First-principles data

Li2BeSiTe4 (space group I-4), Zn substituting for Li (site 1 of 2), 1 in 8
functional: HSE06
remark: doubtful: it includes the strain energy of another functional's geometry
substitution energy: 2.3 eV

Ti3TaIn2C2 (space group P3m1), W substituting for Ta, 1 in 4
functional: HSE06
remark: doubtful: it includes the strain energy of another functional's geometry
substitution energy: 1.1 eV

barium iridium silver nitride Ba2IrAgN (space group P4/mmm), substitutional C on the N site, site fraction 1/6
functional: TM
substitution energy: 1.5 eV

calcium vanadium oxide CaV2O5 (space group Pmmn), substitutional N on the O site (next to 1 V), site fraction 1/20
functional: PBEsol
remark: not the ground state
substitution energy: 2.9 eV

strontium aluminum niobium oxide Sr2AlNbO6 (space group I4/m), substitutional As on the O site (site 1 of 2), site fraction 1/24
functional: r2SCAN
remark: doubtful
substitution energy: 9.5 eV

intermetallic Sc3Co2Ga (space group P4/mmm), substitutional Mn on the Co site, site fraction 1/8
functional: r2SCAN
remark: doubtful: it includes the strain energy of another functional's geometry
substitution energy: 1.4 eV

Pt5Pd2Zn (space group Pbam), Ag substituting for Pd, 1 in 8
functional: MACE-MPA-0 (machine-learned potential)
substitution energy: 0.4 eV

sodium thallium cadmium telluride NaTlCdTe2 (space group C2/m), substitutional In on the Cd site, site fraction 1/6
functional: HSE06
remark: doubtful: it includes the strain energy of another functional's geometry
substitution energy: 0.9 eV

sodium barium bismuth oxide NaBa3BiO6 (space group R-3c), substitutional F on the O site, site fraction 1/24
functional: r2SCAN
substitution energy: -1.4 eV

ferroelectric orthorhombic HfO2, substitutional Sn on the Hf site, site fraction 1/8
functional: vdW-DF-C09
remark: doubtful: it includes the strain energy of another functional's geometry
substitution energy: 6.6 eV

β-FeB4O7, substitutional Mn on the Fe site, site fraction 1/4
functional: r2SCAN+rVV10
substitution energy: -1.7 eV

Al4Zr2C5 (space group R-3m), B substituting for C (next to 5 Al), 1 in 15
functional: TM
remark: doubtful: it includes the strain energy of another functional's geometry
substitution energy: 2.3 eV

Ni3Ti-type TiPt3, substitutional Mg on the Ti site (site 2 of 2), site fraction 1/12
functional: MACE-MPA-0 (machine-learned potential)
substitution energy: 0.5 eV

magnesium cadmium zinc oxide MgCd2ZnO4 (space group Cm), substitutional In on the Mg site (site 1 of 2), site fraction 1/4
functional: PBEsol+D3(BJ)
remark: doubtful: it includes the strain energy of another functional's geometry
substitution energy: 2.5 eV

orpiment (As2S3), substitutional Br on the S site (site 1 of 3), site fraction 1/24
functional: HSE06+D3(BJ)
remark: doubtful: it includes the strain energy of another functional's geometry
substitution energy: 1.0 eV

iron palladium antimonide FePd5Sb (space group P4/mmm), substitutional Os on the Fe site, site fraction 1/4
functional: r2SCAN
remark: doubtful: it includes the strain energy of another functional's geometry
substitution energy: 2.2 eV

N5S5Cl (space group C2/c), substitutional P on the N site (site 1 of 3), site fraction 1/20
functional: LDA
remark: doubtful: it includes the strain energy of another functional's geometry
substitution energy: 0.4 eV

anti-NiAs-type NbN, substitutional Ba on the Nb site, site fraction 1/24
functional: rev-vdW-DF2
remark: doubtful: it includes the strain energy of another functional's geometry
substitution energy: 6.1 eV

Cd4SSe2Te (space group Pma2), substitutional Al on the Cd site (next to 1 S, 1 Se and 2 Te), site fraction 1/16
functional: PBEsol
substitution energy: 0.2 eV

NiAs-type AuSn, substitutional Ta on the Sn site, site fraction 1/16
functional: r2SCAN+SOC
remark: doubtful
substitution energy: 2.1 eV

intermetallic HfCu4Zn4 (space group I4/mmm), substitutional Li on the Zn site, site fraction 1/12
functional: r2SCAN
substitution energy: -0.1 eV

intermetallic Rh4Cu5 (space group I4/mmm), substitutional Ni on the Cu site (next to 4 Cu and 8 Rh), site fraction 1/15
functional: N12
remark: doubtful: it includes the strain energy of another functional's geometry
substitution energy: 0.0 eV

intermetallic LaYIn6 (space group P4/mmm), substitutional Al on the In site (next to 8 In, 2 La and 2 Y), site fraction 1/24
functional: r2SCAN+D3(BJ)
substitution energy: 0.5 eV

hafnium telluride Hf3Te2 (space group I4/mmm), substitutional Na on the Hf site (13-fold site), site fraction 1/15
functional: MS-B86bl
remark: doubtful: it includes the strain energy of another functional's geometry
substitution energy: 1.6 eV

barium iridium oxide Ba2IrO4 (space group I4/mmm), substitutional Br on the O site (next to 1 Ir), site fraction 1/20
functional: r2SCAN
substitution energy: 2.1 eV

potassium praseodymium sulfide KPrS2 (space group R-3m), substitutional Bi on the Pr site, site fraction 1/7
functional: rMS-RPBEl
remark: doubtful: it includes the strain energy of another functional's geometry
substitution energy: 4.4 eV

intermetallic Mg4La2PtPd (space group Amm2), substitutional Ba on the La site (next to 10 Mg and 3 Pd), site fraction 1/6
functional: r2SCAN
substitution energy: 0.7 eV

hafnium germanide Hf2Ge (space group I4/mcm), substitutional Nb on the Hf site, site fraction 1/16
functional: SevenNet-0 (machine-learned potential)
substitution energy: 0.3 eV

intermetallic PtAg3 (space group Pm-3m), substitutional Bi on the Pt site, site fraction 1/8
functional: MS1
remark: doubtful: it includes the strain energy of another functional's geometry
substitution energy: -0.2 eV

stannite Cu2HgSnS4, substitutional As on the Cu site, site fraction 1/8
functional: LDA
remark: doubtful: it includes the strain energy of another functional's geometry
substitution energy: 2.6 eV

GeSi2 (space group P-3m1), substitutional Sb on the Ge site (next to 4 Ge), site fraction 1/16
functional: WC
remark: doubtful: it includes the strain energy of another functional's geometry
substitution energy: 0.8 eV

CdSb2O6 (space group P-31m), Sn substituting for Sb, 1 in 6
functional: vdW-DF
remark: doubtful: it includes the strain energy of another functional's geometry
substitution energy: 0.6 eV